Crystal, Symmetry, Functional, Mean Fermi velocity [10⁵ m/s]
ordered PdGe0.5Si0.5, P4mm, revTPSS, 7.268